DFT results

BaGe(SO₄)₂ in R-3m, no. 166
functional: r2SCAN
mean electron effective mass: 1.40 m_e

Rb₂PbNiBr₆ in Fm-3m, no. 225
functional: HSE06
theoretical band gap: 2.7 eV

SrCa₂CoF₈ in P2/m, no. 10
functional: r2SCAN+U
Neel temperature: 1.8 K
mean field temperature: 7.6 K
Curie Weiss temperature: -7.7 K
magnon bandwidth: 1.3 meV
fastest magnon speed: 0.75 km/s

Al(SO₄)F in C2/c, no. 15
functional: r2SCAN
bulk modulus: 92 GPa